GaIn₅P₅As (space group No. 25) by r²SCAN -> heat of formation -0.38 eV per atom
Y₃MgC (space group No. 221) by r²SCAN (remark: doubtful: the average over energy may be far from the value at the Fermi level itself, and can even change the other way) -> density of states within about 0.2 eV of the Fermi energy 1.234 states/eV per atom
Bi₂OSe₂ (space group No. 36) by revTPSS -> hole effective mass (harmonic mean over directions) 0.659 m0
ordered Mg₁.₅Hg₀.₅PbS₃ (space group No. 156) by GGA-PBEsol -> hole effective mass (harmonic mean over directions) 0.930 m0
ordered ZnSn₀.₅Si₀.₅Sb₀.₅As₁.₅ (space group No. 1) by GGA-PBEsol -> compression modulus 63 GPa
Hg₃BeS₄ (space group No. 121), (001) plane strained biaxially by -1% by evGW0@r2SCAN -> calculated minimum direct band gap 1.378 eV
AuLaPbSeTe₂ (space group No. 63), with the lattice vectors of PbLaAgSeTe₂ by GGA-PBEsol (remark: without LO-TO splitting) -> highest Γ-point phonon frequency 152 cm-1
SnNi (space group No. 194) by WC -> density of states within about 0.2 eV of the Fermi energy 0.533 states/eV per atom, average Fermi velocity 6.840 10⁵ m/s
HfPbSi2CGe3 (space group Cm) by BEEF-vdW -> average volume per atom 21.6 Å^3/atom
Zr₂N₂O (space group No. 12) by MACE-MPA-0 (machine-learned potential) -> average volume per atom 14.2 Å^3/atom
Cd₃S₂Te (space group No. 160) by GGA-PBEsol -> heat of formation -0.52 eV per atom
Al₂NP (space group No. 31) by evGW0@r2SCAN -> calculated E_gap 1.57 eV
3C-SiC (space group No. 216), +0.75% [110]/[001] shear strain by r2SCAN+D4 -> wavenumber of the lowest-lying optical phonon at the Brillouin zone centre (negative if imaginary) 798.2 cm-1, average high-frequency dielectric constant 6.505, static refractive index n(0) averaged over directions 2.550 [measured: unstrained SiC (3C, F-43m): electronic permittivity 6.52; unstrained SiC (zincblende, F-43m): refractive index 2.6]
AuNbTiTa (space group No. 99) by GGA-PBEsol -> density of states within about 0.2 eV of the Fermi energy 0.910 states/eV per atom, average Fermi velocity 3.540 10⁵ m/s, G_VRH 56.72 GPa, Young's modulus (Voigt–Reuss–Hill average) 153.7 GPa, elastic modulus C11 232.5 GPa, elastic modulus C12 163.9 GPa
AlIn₂Zr (space group No. 139) by WC -> density of states within about 0.2 eV of the Fermi energy 0.348 states/eV per atom, average Fermi velocity 6.272 10⁵ m/s
CsNO₂ (space group No. 38) by r²SCAN -> lattice parameter a 3.856 Å, b 7.053 Å, lattice parameter c 6.009 Å, D_calc 3.636 g/cm3, average nearest-neighbor distance ⟨d_NN⟩ 1.745 Å [measured: CsNO2 (cubic, Pm-3m): density 3.5 g/cm³]